Calculated properties

crystal & symmetry & method & bulk modulus [GPa] \\
\hline
Dy-Fe-Al compound Dy$_{2}$Fe$_{12}$Al$_{5}$ & R3m, No. 160 & r2SCAN & 109 \\
manganese nickel silicide (Mn$_{2}$Ni$_{5}$Si) & Pbam, No. 55 & r2SCAN & 190 \\
cesium palladium gold bromide (Cs$_{2}$PdAuBr$_{6}$) & I4/mmm, No. 139 & r2SCAN+rVV10 & 31 \\
yttrium hafnium nitride (YHf$_{3}$N$_{4}$) & Cmmm, No. 65 & r2SCAN & 252 \\
Cu7NiCr8O32 & P-1 & r2SCAN+U & 85 \\
Ta-W compound Ta$_{8}$W & I4/mmm, No. 139 & r2SCAN+rVV10 & 217 \\
HfAl2Ge & I4/mmm & r2SCAN & 118 \\
Hf-Au compound HfAu$_{5}$ & C2/m, No. 12 & r2SCAN & 148 \\